Ba2La4Sb3N2 in I4/mmm
functional: r2SCAN+rVV10
heat of formation: -1.42 eV/atom

Sr2CdBiSb in Cmc21
functional: r2SCAN+rVV10
4d orbital population per Cd atom (occupied states): 10
centroid of the occupied Cd 4d PDOS (E_VBM = 0): -9.00 eV
6s orbital population per Bi atom (occupied states): 1.8
centroid of the occupied Bi 6s PDOS (E_VBM = 0): -10.51 eV
6p orbital population per Bi atom (occupied states): 4.7
centroid of the occupied Bi 6p PDOS (E_VBM = 0): -1.67 eV

intermetallic NbRu2Ir in P4/mmm, #123
functional: r²SCAN
reflectivity for light of wavelength 450 nm: 68 %
reflectivity for light of wavelength 550 nm: 60 %
reflectivity for light of wavelength 633 nm: 58 %
reflectivity for light of wavelength 650 nm: 59 %

intermetallic Sc2NiIn in P4/mmm, #123
functional: r²SCAN
rigidity modulus: 43.4 GPa
modulus of elasticity in tension: 112 GPa
Poisson's ratio: 0.29
crystallographic density Dx: 5.76 g/cc
bulk modulus −V(∂P/∂V): 89.4 GPa
universal anisotropy index A^U: 0.48